Simulation summary

When SrCa$_{2}$Al$_{2}$ (C2/m, monoclinic) is calculated with DFT (r2SCAN), the states at the Fermi level per eV per atom of its element (Sr 4d) is 0.64, the states at the Fermi level per eV per atom of its element (Ca 3d) is 0.50 and the states at the Fermi level per eV per atom of its element (Al 3p) is 0.54.
When CaYCo$_{4}$Ge$_{4}$ (P4/mmm, tetragonal) is calculated with DFT (r2SCAN), the best other order less best altermagnet is 1.9 meV per magnetic atom.
When a Nb substitutional on Hf (NbHf) in Hf$_{3}$SiO$_{8}$ (I$\bar{4}$2m, tetragonal) (Wyckoff position 4d (0, 0.5, 0.25), growth conditions most favorable for the defect) is calculated with r2SCAN with HSE06 band edges, the formation energy with Fermi level in mid gap is -0.44 eV.
When HfZrAu (I4mm, tetragonal) is calculated with DFT (r2SCAN), the field gradient Vzz (Au) is -23.5 ×10²¹ V/m², the field gradient's asymmetry (Au) is 0.00, the quadrupole coupling size (Au) is 311 MHz and the highest NQR line (Au) is 156 MHz.